Computed values

PET-OMAD-S (machine-learned potential) gives Zr₆GeSb₂ (P-62m) an elastic stiffness constant C44 of 64.23 GPa, a Hill-averaged Poisson ratio of 0.304, an isotropic aggregate VP of 4.828 km s⁻¹, a shear sound speed (polycrystalline) of 2.562 km s⁻¹ and a Debye temperature (elastic) of 308.0 K.
Stillinger-Weber (force field) gives ordered Cd₀.₅Zn₀.₅S (I-42d) an elastic stiffness constant C44 of 38.69 GPa, a Hill-averaged Poisson ratio of 0.295, an isotropic aggregate VP of 5.090 km s⁻¹, a shear sound speed (polycrystalline) of 2.743 km s⁻¹ and a Debye temperature (elastic) of 324.3 K.
HSE06 hybrid DFT gives Ba2MgS2I2 (I4/mmm) an elastic stiffness constant C44 of 13.63 GPa, a Hill-averaged Poisson ratio of 0.256, an isotropic aggregate VP of 3.533 km s⁻¹, a shear sound speed (polycrystalline) of 2.024 km s⁻¹ and a Debye temperature (elastic) of 211.0 K.
DFT (PBEsol) predicts that ordered PbSnTe₁.₅S₀.₅ (P4/mmm) has an elastic stiffness constant C44 of 14.86 GPa, an ω_max(Γ) of the simulation cell of 106.8 cm-1, a Hill-averaged Poisson ratio of 0.259, an isotropic aggregate VP of 3.444 km s⁻¹, a shear sound speed (polycrystalline) of 1.963 km s⁻¹ and a Debye temperature (elastic) of 207.7 K.